Simulation summary

With derived from the RPA on formation and cohesion (on PBEsol's orbitals), we obtain for B2 ScZn [Pm-3m, cubic] a formation energy of a compound per Zn atom by the RPA of -0.80 eV.